Simulation summary

We ran r2SCAN on HSE06 geometries on the hafnium interstitial in Si (silicon) (charge +2, spin 1, about C3v symmetry, nucleus: Si with 4 Si at 2.33 to 2.52 Å and 1 Hf at 2.52 Å, 2.52 Å from the atom with the most spin, mean of 3 alike) (remark: the ground state is unsure; the isotropic part lacks core polarization) and found that its isotropic ²⁹Si hyperfine coupling a is -8.76 MHz and its axial ²⁹Si hyperfine coupling b (A∥ = a + 2b) is -1.48 MHz.
We ran DD-PBE0 on HSE06 geometries on the complex formed by the nitrogen interstitial and substitutional fluorine on the carbon site in 4H-silicon carbide (4H polytype, charge +1, spin 1/2, on the hexagonal site of C, about Cs symmetry, nucleus: Si with 1 N at 1.78 Å and 3 C at 1.86 to 1.87 Å, 1.78 Å from the atom with the most spin) (remark: a lower, rearranged state exists; the isotropic part lacks core polarization) and found that its isotropic ²⁹Si hyperfine coupling a is 18.8 MHz and its axial ²⁹Si hyperfine coupling b (A∥ = a + 2b) is 0.25 MHz.